Computed values

Formula  Case  Method  Remark  Smallest bond length d(O–Cu) [angstrom]  Longest O-Cu bond distance [angstrom]
clean Cu2O(111)  surface O atom (bonded to 4 Cu; 2.5 Å below the surface's top heavy atom; one of 4 alike)  r²SCAN+rVV10  another termination may be more stable; the surface is metastable, as it has a lower form  1.85  1.91